{"formula": "InSbO3", "sg": "Pna2_1, orthorhombic", "xc": "r²SCAN", "static permittivity": 10.9}
{"formula": "In3Zr", "sg": "I4/mmm, tetragonal", "case": "-1.2% biaxial strain in the (001) plane", "xc": "PBEsol", "volume [Å³ per atom]": 21.4}